First-principles data

According to DFT (PBEsol), the (11-20) surface of PtCoOSe [R3m] (7.7 Å film) has a density of states N(E) averaged over approximately EF ± 0.2 eV of 0.725 states/eV per atom.